crystal  system  theory  remark  ¹⁷O quadrupole coupling constant (C_Q) [MHz]  quadrupolar asymmetry
a-InGaZnO4 at a low density of 4.75 g/cm³  O atom (bonded to 3 In and 1 Ga; 2.96 Å from the defect) at an O vacancy (charge 0; the missing O was bonded to 3 In; nearest metals In at 1.8 Å, In at 1.9 Å, In at 2.3 Å, Ga at 3.2 Å and Zn at 3.6 Å)  r2SCAN meta-GGA  such values missed their lab check; a learned potential made the glass  1.00  0.71